Calculated properties

Calculations on Be3ZnS2Se2 [#160] with PET-OMat-S (machine-learned potential) (remark: without LO-TO splitting) yield a highest zone-center phonon of 593 cm-1.
With PBEsol, we obtain for IrCoCdSi [#99] (remark: without LO-TO splitting) a highest zone-center phonon of 384 cm-1.
With PBE+D3(BJ), we obtain for HfNbS4 [P2/m] (remark: without LO-TO splitting) a highest zone-center phonon of 363 cm-1.
Calculations on Ni2AlSb [#25] with PBE (remark: without LO-TO splitting) yield a highest zone-center phonon of 312 cm-1.
Calculations on TiWAsP [#44] with PET-OMAD-S (machine-learned potential) (remark: without LO-TO splitting) yield a highest zone-center phonon of 402 cm-1.
Calculations on WMoGe2Si2 [Cmmm] with PET-OMAD-S (machine-learned potential) (remark: without LO-TO splitting) yield a highest zone-center phonon of 375 cm-1.
With Stillinger-Weber (force field), we obtain for CdHg2Zn3Se6 [Cm] (remark: without LO-TO splitting) a highest zone-center phonon of 317 cm-1.
With MACE-MPA-0 (machine-learned potential), we obtain for In2CuIrSn2 [#166] (remark: without LO-TO splitting) a highest zone-center phonon of 133 cm-1.
With PET-OMat-S+D3(BJ) (machine-learned potential), we obtain for Sn3SSe5 [#157] (remark: without LO-TO splitting) a highest zone-center phonon of 279 cm-1.
With PET-OMat-S (machine-learned potential), we obtain for CdSnTe3 [R3m] (remark: without LO-TO splitting) a highest zone-center phonon of 149 cm-1.
With PBEsol, we obtain for NbSiC2 [R3m] (remark: without LO-TO splitting) a highest zone-center phonon of 699 cm-1.
With MACE-MPA-0 (machine-learned potential), we obtain for PdNiSi2 [#11] (remark: without LO-TO splitting) a highest zone-center phonon of 352 cm-1.